Computed values

crystal  symmetry  case  theory  remark  polycrystalline longitudinal sound velocity [km/s]  transverse sound velocity v$_{t}$ of the polycrystalline aggregate [km/s]  Debye temperature from elastic constants [K]  experimental value
CsCl-type RbCl  -  -  PET-OMAD-S (machine-learned potential)  -  3.193  1.821  195.4  RbCl (NaCl type, Fm-3m): Debye temperature 168 K (calorimetric); RbCl (rock salt, Fm-3m): longitudinal speed of sound 3.07 km/s (300 K, Hill average of single-crystal elastic constants, ultrasonic pulse), transverse speed of sound 1.653 km/s (300 K, Hill average of single-crystal elastic constants, ultrasonic pulse)
cubic BaCl2  Fm-3m  -  LDA  -  3.927  1.890  202.7  -
cubic SrCl$_{2}$  -  -  r2SCAN  -  4.323  2.209  241.0  longitudinal speed of sound 4.122 km/s (fluorite), transverse speed of sound 2.168 km/s (fluorite, 300 K, isotropic Hill average from single-crystal constants, pulse ultrasonic elastic constants), Debye temperature 235.7 K (fluorite, single crystal, 300 K, from elastic constants, isotropic Hill average from single-crystal elastic constants, ultrasonic pulse)
cubic SrH$_{2}$  Fm$\bar{3}$m  -  r2SCAN+D3(BJ)  -  4.961  2.994  387.1  -
CaH2  Fm-3m  -  PBEsol  doubtful  7.034  4.233  594.9  -
half-Heusler TiNiSi  -  -  PET-OMat-S (machine-learned potential)  -  7.088  4.178  565.9  -
tetragonal SnGeSi$_{4}$  I$\bar{4}$m2  (1,1) superlattice  PBE  -  6.183  3.711  427.9  -